formula; system; functional; remark; optical relative permittivity parallel to a; ε∞ along b; optical dielectric constant along the c axis
rutile-phase TiO₂ containing 1 Ba in place of Ti and 1 vacant O site per 12 formula units; lowest arrangement found, stress-free, space group P1, the ideal rutile cell's axes a ≤ b; PBEsol on r²SCAN+rVV10 geometries; "this method missed its lab check; the rutile cell is probably only metastable; the rutile cell is partly reconstructed; the rutile cell can't hold a distortion that may lower it"; 6.18; 6.28; 7.19
rutile TiO₂/HfO₂ (101) superlattice; 1 and 1 cation planes in turn, stress-free, space group Pc, the ideal rutile cell's axes; PBEsol on r²SCAN+rVV10 geometries; this method missed its lab check; 5.56; 5.70; 6.42
SrHfO₃ perovskite; (001) film at -3% biaxial strain, space group I4/mcm, pseudocubic axes a ≤ b; LDA; "the same calculation in PBEsol on the r2SCAN+rVV10 structure missed its lab check; its symmetry isn't settled"; 4.46; 4.46; 4.60
Al-substituted rutile TiO₂ with interstitial hydrogen (8-f.u. supercell, 2 Al_Ti, 2 H_i); lowest arrangement found, stress-free, space group P1, the ideal rutile cell's axes a ≤ b; LDA; the same calculation in PBEsol on the r2SCAN+rVV10 structure missed its lab check; 5.72; 5.82; 6.77
perovskite cell of 8 SrTiO₃ units with 4 of its strontium atoms replaced by barium; one quasi-random cell, (001) film at 0% biaxial strain, space group Cc, pseudocubic axes a ≤ b; PBEsol; "the same calculation in PBEsol on the r2SCAN+rVV10 structure missed its lab check; for one orientation of the dopants"; 6.12; 6.12; 6.12
perovskite SrHfO3 with 1 Sc for Hf and 1 F for O in 8 formula units; lowest arrangement found, stress-free, space group P1, pseudocubic axes a ≤ b ≤ c; LDA; the same calculation in PBEsol on the r2SCAN+rVV10 structure missed its lab check; 4.30; 4.41; 4.42
16-formula-unit anatase TiO₂ supercell with 1 Zr substituted for Ti; stress-free, space group P-4m2, the ideal anatase cell's axes a ≤ b; PBEsol; the same calculation in PBEsol on the r2SCAN+rVV10 structure missed its lab check; 6.69; 6.69; 6.12
perovskite cell of 8 BaTiO₃ units with 6 of its titanium atoms replaced by zirconium; one quasi-random cell, stress-free, space group Cmc21, pseudocubic axes a ≤ b ≤ c; LDA; the same calculation in PBEsol on the r2SCAN+rVV10 structure missed its lab check; 5.21; 5.21; 5.04
rutile modification of TiO₂; (001) film strained 25% of the way to the lattice of SnO2, space group I212121, the ideal rutile cell's axes a ≤ b; PBEsol on r²SCAN+rVV10 geometries; "this method missed its lab check; its symmetry isn't settled"; 7.21; 7.21; 8.83
layered Ruddlesden-Popper perovskite Ba₂SnO₄; stress-free, space group I4/mmm, the ideal Ruddlesden-Popper cell's axes a ≤ b; PBEsol; the same calculation in PBEsol on the r2SCAN+rVV10 structure missed its lab check; 4.35; 4.35; 4.50
perovskite CaHfO3; (111) film at 0% biaxial strain, space group P21/c, pseudocubic axes a ≤ b ≤ c; PBEsol on r²SCAN+rVV10 geometries; this method missed its lab check; 4.38; 4.46; 4.46
rutile-phase TiO₂ containing 1 Ba in place of Ti and 1 vacant O site per 8 formula units; lowest arrangement found, stress-free, space group Cm, the ideal rutile cell's axes a ≤ b; LDA; "the same calculation in PBEsol on the r2SCAN+rVV10 structure missed its lab check; the rutile cell is partly reconstructed"; 5.29; 5.29; 5.81
anatase TiO2 with 1 Al for Ti and 1 interstitial Li in 8 formula units; lowest arrangement found, stress-free, space group P222, the ideal anatase cell's axes a ≤ b; PBEsol on r²SCAN+rVV10 geometries; this method missed its lab check; 6.34; 6.34; 5.81
Sr-alloyed rock-salt MgO containing 4 Sr in place of Mg per 16 formula units; one quasi-random cell, stress-free, space group Cm, pseudocubic axes a ≤ b ≤ c; PBEsol; "the same calculation in PBEsol on the r2SCAN+rVV10 structure missed its lab check; its symmetry isn't settled"; 3.58; 3.58; 3.63
(110)-oriented rock-salt MgO/BeO superlattice; 3 and 1 cation planes in turn, stress-free, space group Pm, pseudocubic axes a ≤ b; PBEsol on r²SCAN+rVV10 geometries; this method missed its lab check; 3.14; 3.14; 3.16
Sc-doped anatase TiO₂ with 2 Sc substituting for Ti and 1 oxygen vacancy per 16 formula units; lowest arrangement found, stress-free, space group Pm, the ideal anatase cell's axes a ≤ b; LDA; the same calculation in PBEsol on the r2SCAN+rVV10 structure missed its lab check; 6.38; 6.09; 5.79